At the r²SCAN-D4/SMD//B3LYP-D4 with 12 explicit outer waters level, the protolytic equilibrium [HfF2(OH)2(H2O)2] ⇌ [HfF2(OH)3(H2O)]⁻ + H⁺ in aqueous medium (remark: the same calculation in ωB97M-V/SMD missed its lab check; the method's mean absolute error on like measurements is 2.6 log units) shows a pKa value at 25 °C of 2.3.
According to RPBE//rev-vdW-DF2, NO(ads) on Pt(111) (remark: the same calculation in rev-vdW-DF2 missed its lab check on binding energies) has a free energy of adsorption with harmonic vibrational contributions at 200 °C and 10 Pa of -0.12 eV, a free energy of adsorption with harmonic vibrational contributions at 300 °C and 10 Pa of 0.13 eV and a free energy of adsorption with harmonic vibrational contributions at 400 °C and 10 Pa of 0.38 eV.
According to LAK + defect scattering theory, a Cl-on-Al substitution in Ni2Al3 in P-3m1 (1a sublattice of Al) (remark: not checked against measurements) has a direction-averaged residual resistivity per atomic percent in the dilute limit of 19.5 μΩ cm per at.%.
According to r²SCAN-D4//ωB97X-D3(BJ), vapor-phase GeO(OH) splitting into neutral GeO and OH fragments (remark: not checked against measurements) has a BDE at 0 K of 1.81 eV.